First-principles data

Within DD-PBE0 on HSE06 geometries, a pair made of a Sn-on-Hf substitution and a Sn-on-Hf substitution in monoclinic HfO2 (P21/c, #14) (charge +1, spin 1/2, about C1 symmetry, nucleus: Hf with 7 O at 2.03 to 2.21 Å, 2.18 Å from the atom with the most spin) is found to have a local spin population from Voronoi analysis of -0.012 electrons. Within r2SCAN on HSE06 geometries, a pair made of a Ge-on-Si substitution and a B-on-C substitution in 4H-SiC (4H polytype, charge +1, spin 1, on the hexagonal site of Si and the quasi-cubic site of C, about C1 symmetry, nucleus: C with 4 Si at 1.89 to 1.90 Å, 3.04 Å from the atom with the most spin) (remark: the ground state is unsure) is found to have a local spin population from Voronoi analysis of 0.111 electrons.